Task: estimate the r2SCAN with HSE06 band edges result for Sr2CaWO6 in I4/m (remark: The perfect crystal gains by a distortion that a defect or a carrier set off in another calculation, so it is probably unstable at 0 K, and these numbers are for the undistorted form).
Answer: p-type doping limit above the VBM 2.06 eV